Compound  Case  Functional  Remark  Result
amorphous oxide with a metal composition of In:Ga:Zn = 3:1:2  O atom (bonded to 1 Ga and 2 Zn; 2.80 Å from the defect) at interstitial H (charge -1; as a hydroxyl; nearest metals Zn at 2.6 Å, In at 2.8 Å, Ga at 2.8 Å, In at 2.8 Å and Zn at 2.9 Å)  HSE06 on r²SCAN geometries  such values missed their lab check; a learned potential made the glass; it may ionize in a larger cell; metals trap two of the electrons, and in HSE06 such forms are almost never as stable as charge +1  ¹⁷O NMR quadrupolar coupling parameter C_Q 4.79 MHz
amorphous oxide with a metal composition of In:Ga:Zn = 10:1:1  O atom (bonded to 3 In at 2.09 to 2.11 Å), defect-free, quenched sample 5  r²SCAN  such values missed their lab check; a learned potential made the glass  ¹⁷O NMR quadrupolar coupling parameter C_Q 5.18 MHz; asymmetry parameter η of the electric field gradient tensor 0.88
amorphous oxide with a metal composition of In:Ga:Zn = 2:3:1  O atom (bonded to 1 In and 2 Ga; 2.74 Å from the defect) at an O vacancy holding two H (charge 0; as two H on metals; the missing O was bonded to 1 In and 2 Ga; nearest metals Ga at 1.8 Å, In at 2.2 Å, Ga at 2.4 Å, Ga at 3.4 Å and Ga at 3.8 Å)  LAK on r²SCAN geometries  such values missed their lab check; a learned potential made the glass; the sign means little, as η is near 1  ¹⁷O NMR quadrupolar coupling parameter C_Q 3.94 MHz
amorphous oxide with a metal composition of In:Ga:Zn = 2:1:3  O atom (bonded to 2 In and 1 Zn; to 3 In and 1 Zn without the defect; 3.57 Å from the defect) at an O vacancy (charge 0; the missing O was bonded to 2 In and 1 Zn; nearest metals Zn at 1.3 Å, In at 2.1 Å, In at 2.2 Å, Ga at 2.9 Å and Ga at 3.0 Å)  LAK on r²SCAN geometries  such values missed their lab check; a learned potential made the glass  ¹⁷O NMR quadrupolar coupling parameter C_Q 4.13 MHz
amorphous oxide with a metal composition of In:Ga:Zn = 1:2:1  O atom (bonded to 1 In, 2 Ga and 1 Zn; 3.00 Å from the defect) at an O vacancy holding one H (charge -1; as H on metal; the missing O was bonded to 2 Ga and 1 Zn; nearest metals Ga at 1.4 Å, Ga at 2.1 Å, Zn at 2.6 Å, Ga at 2.9 Å and Ga at 3.1 Å)  HSE06 on r²SCAN geometries  such values missed their lab check; a learned potential made the glass; it may ionize in a larger cell; metals trap two of the electrons, and in HSE06 such forms are almost never as stable as charge +1  ¹⁷O NMR quadrupolar coupling parameter C_Q 2.37 MHz
amorphous In-Zn oxide (In:Zn = 1:3)  O atom (bonded to 1 In and 3 Zn; 3.17 Å from the defect) at an O vacancy with one H 2.4 Å away (charge -1; as H on metal; the missing O was bonded to 1 In and 3 Zn; the metals nearest to the vacant site are In at 1.7 Å, Zn at 1.8 Å, Zn at 2.0 Å, Zn at 2.3 Å and In at 3.3 Å)  HSE06 on r²SCAN geometries  such values missed their lab check; a learned potential made the glass; it may ionize in a larger cell; metals trap two of the electrons, and in HSE06 such forms are almost never as stable as charge +1  ¹⁷O NMR quadrupolar coupling parameter C_Q -2.58 MHz
amorphous oxide with a metal composition of In:Ga:Zn = 1:3:6  O atom (bonded to 1 Ga and 3 Zn at 1.89 to 2.12 Å), defect-free, quenched sample 8  HSE06 on r²SCAN geometries  such values missed their lab check; a learned potential made the glass; the sign means little, as η is near 1  ¹⁷O NMR quadrupolar coupling parameter C_Q 3.69 MHz
amorphous Ga2O3  O atom (bonded to 3 Ga at 1.83 to 1.91 Å), defect-free, quenched sample 7  r²SCAN  such values missed their lab check; a learned potential made the glass  ¹⁷O NMR quadrupolar coupling parameter C_Q 5.02 MHz; asymmetry parameter η of the electric field gradient tensor 0.43
amorphous In-Zn oxide (In:Zn = 2:1)  O atom (bonded to 4 In; 3.50 Å from the defect) at interstitial H (charge -1; as a hydroxyl; nearest metals In at 2.4 Å, In at 2.5 Å, In at 2.6 Å, Zn at 2.6 Å and In at 2.9 Å)  HSE06 on r²SCAN geometries  such values missed their lab check; a learned potential made the glass; the structure isn't a minimum in HSE06; it may ionize in a larger cell; metals trap two of the electrons, and in HSE06 such forms are almost never as stable as charge +1; includes a lasting rearrangement of the glass  ¹⁷O NMR quadrupolar coupling parameter C_Q -2.98 MHz
amorphous In-Zn oxide (In:Zn = 1:5)  O atom (bonded to 4 Zn; 3.13 Å from the defect) at an O vacancy (charge 0; the missing O was bonded to 2 In and 2 Zn; nearest metals In at 1.2 Å, Zn at 2.0 Å, In at 2.5 Å, Zn at 2.7 Å and Zn at 3.6 Å)  LAK on r²SCAN geometries  such values missed their lab check; a learned potential made the glass  ¹⁷O NMR quadrupolar coupling parameter C_Q -1.82 MHz
indium zinc oxide (amorphous, 1 In per 1 Zn)  O atom (bonded to 1 In and 2 Zn at 1.85 to 2.02 Å), defect-free, quenched sample 6  r²SCAN  such values missed their lab check; a learned potential made the glass  ¹⁷O NMR quadrupolar coupling parameter C_Q 4.88 MHz; asymmetry parameter η of the electric field gradient tensor 0.12
gallium zinc oxide (amorphous, 2 Ga per 1 Zn)  O atom (bonded to 2 Ga and 1 Zn; 3.20 Å from the defect) at interstitial H (charge +1; as a hydroxyl; nearest metals Ga at 2.3 Å, Ga at 2.4 Å, Ga at 2.6 Å, Zn at 2.6 Å and Zn at 3.0 Å)  HSE06 on r²SCAN geometries  such values missed their lab check; a learned potential made the glass  ¹⁷O NMR quadrupolar coupling parameter C_Q 5.33 MHz